When a (010)-oriented C3Ti2V2 surface (C2/m) (6.0 Å film) is calculated with PBEsol, the DOS near EF (about ±0.2 eV) is 0.675 states/eV per atom, the spin polarisation of the electronic states near the Fermi level is 16.83 % and the highest spin magnetic moment among all atomic sites is 0.600 μB. When a neutral aluminum interstitial in barium thioaluminate (P4/nbm) (28-atom cell) is calculated with HSE06 (remark: doubtful: two programs disagree under PBEsol), the highest spin magnetic moment among all atomic sites is 0.418 μB. When a tin substitutional on aluminum (next to 1 As and 3 P) in Al2AsIn2P3 (P3m1) (1 in 8) is calculated with PBEsol (remark: doubtful: the moment doesn't fit the electron count, so bands are partly filled on this k-mesh), the M_tot per cell is 0.556 μB and the highest spin magnetic moment among all atomic sites is 0.085 μB. When a freestanding sheet of NbRhSe2Te2 (Pm) (1 layer) is calculated with r2SCAN+D3(BJ), the enthalpy of formation is -0.5 eV per atom.